Computed values

Crystal, Theory, Result
Fm-3m ZrO2(111) on Pn-3m SiC2N4(111), r²SCAN+rVV10, shortest nearest-neighbor distance across the interface 1.63 angstrom
Pm3̄m YZn(111)/R3̄m B(101̄1), r²SCAN+rVV10, shortest nearest-neighbor distance across the interface 2.45 angstrom; interfacial dipole -1.61 eV
P3̄1c Ti₃O(0001)/F4̄3m GaSb(111)A, r²SCAN+rVV10, shortest nearest-neighbor distance across the interface 2.61 angstrom; interfacial dipole 0.909 eV
"Pm3̄m ScPt₃(110)/Fd3̄m CoCr₂O₄(110), coincidence cell 2", r²SCAN+rVV10, shortest nearest-neighbor distance across the interface 1.95 angstrom; interfacial dipole -1.01 eV
Fm3̄m Au(111)/C2/c Al₂Ge₂O₇(111̄), r²SCAN+rVV10, shortest nearest-neighbor distance across the interface 2.51 angstrom; interfacial dipole 0.0409 eV
P6₃/mmc Ti₃Al(101̄0)/I4₁/a NbO₂(100), r²SCAN+rVV10, shortest nearest-neighbor distance across the interface 1.94 angstrom; interfacial dipole -0.156 eV
"Pnma PdSi(101) on R-3m KErS2(10-14), fit 2", r²SCAN+rVV10, shortest nearest-neighbor distance across the interface 2.49 angstrom; interfacial dipole 1.40 eV
P6₃/mmc NbSe₂(0001)/P3̄m1 Ge₂Sb₂Te₅(0001), r²SCAN+rVV10, shortest nearest-neighbor distance across the interface 3.43 angstrom; interfacial dipole 1.01 eV
Im3̄m Li(111)/R3̄c Ga₂O₃(0001), r²SCAN+rVV10, shortest nearest-neighbor distance across the interface 1.93 angstrom; interfacial dipole -0.712 eV
I4₁/amd HfSiO₄(100)/P6̄c2 BaTiSi₃O₉(0001), r²SCAN+rVV10, shortest nearest-neighbor distance across the interface 1.66 angstrom; interfacial dipole -0.410 eV
Pm3̄m VRh₃(111)/Pnnm RuAs₂(010), r²SCAN+rVV10, shortest nearest-neighbor distance across the interface 2.27 angstrom; interfacial dipole 0.238 eV
Fm3̄m TiN(100)/Cmc2₁ Al₄CO₄(010), r²SCAN+rVV10, shortest nearest-neighbor distance across the interface 2.00 angstrom; interfacial dipole -1.50 eV
Fm-3m Ag(100) on P63/mmc InSe(0001), r²SCAN+rVV10, shortest nearest-neighbor distance across the interface 2.79 angstrom; interfacial dipole 0.00751 eV
Fm3̄m LuS(100)/I4/m XeIF₇(001), r²SCAN+rVV10, shortest nearest-neighbor distance across the interface 1.90 angstrom; interfacial dipole -4.44 eV
I4/mcm W₅Si₃(110)/P2₁/c HfO₂(101̄), r²SCAN+rVV10, shortest nearest-neighbor distance across the interface 1.89 angstrom; interfacial dipole 0.804 eV
Pbcn W2C(010) on Cmc21 Zn2PN3(100), r²SCAN+rVV10, shortest nearest-neighbor distance across the interface 2.09 angstrom; interfacial dipole 0.627 eV